At the r²SCAN+rVV10 level, a single Ru adatom on one layer of pseudomorphic Cu on Ru(0001) (remark: the adatom is metastable, as it's lower once it enters or rearranges the surface; it's partly embedded in the top layer; the added element's arrangement is assumed) shows a shortest adatom–Ru bond length at the global-minimum site of 2.28 angstrom, a vertical adatom height in the most favourable adsorption site, referenced to the clean surface's outermost atom of 0.15 angstrom, a QTAIM (Bader) charge at the minimum-energy site of -0.07 e and an abs(ms) of the adatom from Hirshfeld partitioning, lowest-energy adsorption site of 0.00 μ_B.

According to GGA-PBEsol, a single W adatom on one pseudomorphic layer of Ru grown on Rh(111) (remark: the added element's arrangement is assumed) has a shortest adatom–Ru bond length at the global-minimum site of 2.32 angstrom, a vertical adatom height in the most favourable adsorption site, referenced to the clean surface's outermost atom of 1.69 angstrom, a QTAIM (Bader) charge at the minimum-energy site of 0.53 e, an abs(ms) of the adatom from Hirshfeld partitioning, lowest-energy adsorption site of 0.00 μ_B and an E_hcp − E_fcc of -0.348 eV.

At the GGA-PBEsol level, a single Cu adatom on one pseudomorphic layer of Ru grown on Ta(110) (remark: the clean slab's structure differs between functionals; the added element's arrangement is assumed) shows a nearest Ru neighbor distance in the transition-state geometry of the most favorable hop of 2.39 angstrom, a height above the topmost atom of the clean surface at the saddle point of the lowest-barrier hop of 0.86 angstrom, a Bader partial charge at the lowest-barrier hop's transition state of -0.10 e and a magnitude of the adatom's Hirshfeld spin moment at the transition state of the lowest-barrier hop of 0.00 μ_B.